Task: estimate the r2SCAN+rVV10 result for AcPtSn in P2_1/c, no. 14.
Answer: heat of formation -1.02 eV/atom

Q: What does our DFT code (PBEsol) give for SiC: 4H-SiC with 3 O added and 1 C removed, in charge state +2, structure f5bfc2?
A: The total energy change from the initial state is -2.30 eV.

Q: What does r2SCAN+rVV10 give for a (10-11)-oriented surface of cadmium metaarsenate (CdAs2O6) in P-31m, no. 162?
A: The VBM depth below vacuum (semi-local functional) is 8.51 eV and the electron affinity E_ea calculated with a semilocal XC functional is 5.43 eV.

Task: estimate the VASP (LDA) result for the Ge junction formed by a 0.004 s drive-in at 850 °C from a 30 nm layer with 4×10²⁰ cm⁻³ Ga into a background doping of 1×10¹⁷ cm⁻³ P.
Answer: activated dopant concentration at the surface 38.1 10¹⁹ cm⁻³

Q: What does r2SCAN+rVV10 give for HgCrO4 in Cmcm?
A: The ρ is 6.02 g/cm3, the decomposition energy ΔE_d (compound minus competing phases) is 11 meV per atom and the E_coh per atom is 3.99 eV/atom.
Measurements on HgCrO4 (monoclinic) find a density of 6.06 g/cm³ (298 K).

Q: What does r²SCAN give for the (110) surface of FeSi in Pm-3m (no spin)?
A: The surface energy is 1.86 J m-2.

Task: estimate the HSE06+D3 result for niobium oxide diiodide (NbOI2) in C2, no. 5.
Answer: heat of formation -1.35 eV/atom

Q: What does HSE06, with the vacuum from r2SCAN+rVV10 give for an YBi4O4Cl7(001) slab in P-1, no. 2?
A: The E_vac − E_VBM (HSE06) is 8.23 eV and the depth of the HSE06 conduction band edge below the vacuum level at the most stable surface is 4.23 eV.